Simulation summary

r2SCAN+D3(BJ) gives C6H14N2Te10 [#2] a G_VRH of 7.34 GPa, a Young's modulus E in the Hill approximation of 18.46 GPa and a Poisson's ratio νH in the Hill approximation of 0.257.

PET-MAD-S 1.6+D3(BJ) (machine-learned potential) gives C4Br4S3 [#2] a G_VRH of 4.67 GPa, a Young's modulus E in the Hill approximation of 12.11 GPa and a Poisson's ratio νH in the Hill approximation of 0.297.